With r2SCAN on r2SCAN+rVV10 geometries, we obtain for intact adsorbed HfF4 on (-111)-oriented monoclinic ZrO2 after surface hydroxylation (4.5 × 10¹⁴ OH/cm² in bridging sites) (coverage 0.75 × 10¹⁴ cm⁻²) (remark: a bond of the surface opens) a ΔVL on adsorption with respect to the adsorbate-free substrate of 0.82 eV.
Calculations on intact adsorbed IF5 on α-cristobalite SiO2(101) with 4.9 single silanols per nm² (coverage 0.61 per nm²) with r2SCAN on r2SCAN+rVV10 geometries yield a ΔVL on adsorption with respect to the adsorbate-free substrate of 0.27 eV.
Calculations on reacted NF3 (split into FN (on As and Ga) and 2 × F (on Ga)) on bare GaAs(110) (coverage 0.74 per nm²) with r2SCAN on r2SCAN+rVV10 geometries (remark: other products may be lower) yield a ΔVL on adsorption with respect to the adsorbate-free substrate of 0.65 eV.
With r2SCAN on r2SCAN+rVV10 geometries, we obtain for intact adsorbed SiMe3(OMe) on clean monoclinic HfO2(-111) surface (coverage 0.76 × 10¹⁴ cm⁻²) a ΔVL on adsorption with respect to the adsorbate-free substrate of -0.94 eV.